Computed values

Rb3Np2PuTe6 (P-31m) by r²SCAN+rVV10 shifted to the HSE06 gap -> static index of refraction (electronic only) 2.37, ε∞ 5.63, n(589 nm) 2.68, Δn(λ → ∞) 0.224, optical birefringence at 589 nm 0.493, direct absorption edge (α = 1 μm⁻¹) 2.20 eV
LaIr2P2 (P4/nmm) by r²SCAN -> average Bader charge of La 1.60 e, average Bader charge of Ir -0.57 e, average Bader charge of P -0.22 e